Formula  System  Method  Remark  Result
the aqueous cleavage of the Si-O bond of SiF3-OSiF3 (a cluster model of SiO2) by water  3 further explicit waters, in pure water, associative path  LC-ωPBE-D3(BJ)/SMD//B3LYP-D4  this method missed its lab check  ΔG‡(25 °C, largest rise from reactants or any earlier minimum, incl. off-path) 34.8 kJ mol⁻¹; log10 k (Eyring, per bond, k in s⁻¹, 25 °C, pure water) 6.7
the reaction TiI4* + SiH3* → TiI3* + SiH3I* on Si/Ti-terminated Ti5Si3(0001)  -  harmonic transition-state theory on r2SCAN+rVV10//rev-vdW-DF2  the same calculation in rev-vdW-DF2 missed its lab check on barriers; run without spin, with rev-vdW-DF2's change with spin added; the program warned about an electronic state  lg(kf/s⁻¹) at 200 °C, site-normalised, unit coverages 0.1; lg(kf/s⁻¹) at 300 °C, site-normalised, unit coverages 2.2; lg(kf/s⁻¹) at 400 °C, site-normalised, unit coverages 3.6
model SiOCH: methylated a-SiO2, 2.8 Si-CH3 nm⁻², 1.4 OH nm⁻²  reaction O-H* + Ta(NtBu)(NMe2)3 → O-Ta(NHtBu)(NMe2)3* (Ta(NtBu)(NMe2)3 = (tert-butylimido)tris(dimethylamido)tantalum) at a full inhibitor layer of (dimethylamino)trimethylsilane (bound by SiMe3(NMe2) + H* → SiC3H9* + C2H7N; 0.7 per nm²), 1.45 nm² cell, gas at 10 Pa  transition-state theory on rev-vdW-DF2//r2SCAN+rVV10  not checked against measurements; one patch of a glass that a learned potential made; the slab may have a lower form; with estimated vibrations  log10(k/s⁻¹) from the adsorbed state at 250 °C 3.4
a free-standing (111) film of 8 cation layers cut from polar orthorhombic (Pca21) ZrO2  polar axis c, with 1 × (F⁻ added on the positive face and O replaced by F on the negative face) per 46 Å² cell  r2SCAN+rVV10  not checked against measurements  mean bond distance from O to its 4 nearest-neighbor cations at the surface the polarization points toward 2.20 Å; average Bader charge of 4-fold coordinated O on the positive polar surface -1.35 e
dissociation of adsorbed SiH2Cl2 into adsorbed SiH2Cl and an adsorbed Cl atom on Si-terminated IrSi(011) (axes b < a < c)  -  harmonic transition-state theory on RPBE//rev-vdW-DF2  no saddle was found on the path; further bonds break past the saddle; the reactant is unbound in this method, so this means little  log10 kf(200 °C) in s⁻¹ 13.0; log10 kf(300 °C) in s⁻¹ 13.1; log10 kf(400 °C) in s⁻¹ 13.1
gas-phase reaction Zr(NHiPr)(NMe2)3 → Zr(NMe2)3 + NHiPr  -  a collision-limit estimate on r2SCAN-D4//PBE0-D3(BJ)  not checked against measurements  log10 of an upper bound on the high-pressure rate constant in s⁻¹ at 200 °C -20.9; log10 of an upper bound on the high-pressure rate constant in s⁻¹ at 300 °C -13.7; log10 of an upper bound on the high-pressure rate constant in s⁻¹ at 400 °C -8.7
the gas-phase reaction BF2(OH) → BF2 + OH  -  ωB97M(2)//PBE0-D3(BJ)  not checked against measurements  bond dissociation enthalpy, ΔH_298 628.7 kJ mol⁻¹
the gas-phase reaction Hf(MeCp)2Me(OMe) + NH3 → Hf(MeCp)Me(NH2)(OMe) + MeCpH  -  transition-state theory on r2SCAN-D4//PBE0-D3(BJ)  not checked against measurements; the barrier from the reactants' complex may be much higher  decadic logarithm of the rate per molecule (s⁻¹) at T = 200 °C with 100 Pa of the co-reactant -10.1; decadic logarithm of the rate per molecule (s⁻¹) at T = 300 °C with 100 Pa of the co-reactant -7.9; decadic logarithm of the rate per molecule (s⁻¹) at T = 400 °C with 100 Pa of the co-reactant -6.4